Simulation summary

Formula	Case	Theory	Remark	Result
Si(001)-(2×1):Cl at an in-plane strain of −1.5%	reaction GeH4(g) + Cl* → H* + GeH3Cl(g) (exchange with a surface group; the two bonds swap partners) at a surface Si atom, surface supercell of 2.29 nm²	ωB97M-V//r2SCAN+rVV10 with a CCSD(T) cluster correction	not checked against measurements	energy barrier measured from the adsorbed state 1.85 eV; ΔE‡ measured from the infinitely separated reactants 1.69 eV; ΔE‡_rev (adsorbed products) 1.48 eV
SiOCH, modeled as methylated amorphous SiO2 with 2.8 Si-CH3 and 1.4 OH per nm²	reaction O-H* + HBpin → O-B(pin)* + H2 (HBpin = pinacolborane), supercell area of 1.45 nm²	r2SCAN+rVV10	this method missed its lab check on barriers; one patch of a glass that a learned potential made; the slab may have a lower form	reaction barrier from the adsorbed state 1.68 eV; transition-state level, with the zero of energy at the separated reactants 0.92 eV